titanium silicide (TiSi2) in Cmcm, #63, randomly located oxygen interstitial defects (O_i), 6.1 per 100 lattice sites; r2SCAN on PBEsol geometries (remark: the interstitials may not be on their most stable site); change in energy per interstitial (if begun instead on the site that a later DFT search found): -0.13 eV
monoclinic HfO2 in P21/c, Cr on Hf's site, charge -1, 3 unpaired electrons, no free-carrier scattering, averaged over directions; PBEsol (partly with r2SCAN force constants) + T-matrix and Boltzmann transport (remark: the same calculation in r2SCAN missed its lab check on dopants that give free carriers; the defect's scattering is probably a little low; leaves out scattering by the defect's spin or reorientation; the host's anharmonic force constants fit less well than usual); lattice thermal conductivity at 300 K (1e17 defects/cm³): 13.1 W/(m K); lattice thermal conductivity at 300 K (1e18 defects/cm³): 13.1 W/(m K); lattice thermal conductivity at 300 K (1e19 defects/cm³): 13.0 W/(m K); lattice thermal conductivity at 300 K (1e20 defects/cm³): 11.8 W/(m K); lattice thermal conductivity at 300 K (1e21 defects/cm³): 7.69 W/(m K)
indium zinc oxide (amorphous, 5 In per 1 Zn), Zn atom (bonded to 4 O at 1.90 to 2.19 Å), defect-free, quenched sample 7; r2SCAN with semicore states (remark: such values missed their lab check; a learned potential made the glass); quadrupole coupling C_Q of ⁶⁷Zn: 29.6 MHz
gaseous MnCp(C2H4)(CO)2, name: dicarbonyl(cyclopentadienyl)(ethylene)manganese; G0W0@ωB97X-D3(BJ)//ωB97X-D3(BJ) (remark: not checked against measurements); binding energy of occupied level 19 (counted from the highest, with levels of like energy grouped): 19.4 eV; binding energy of occupied level 20 (counted from the highest, with levels of like energy grouped): 22.9 eV; binding energy of occupied level 21 (counted from the highest, with levels of like energy grouped): 24.0 eV; binding energy of occupied level 22 (counted from the highest, with levels of like energy grouped): 27.4 eV; binding energy of occupied level 23 (counted from the highest, with levels of like energy grouped): 33.8 eV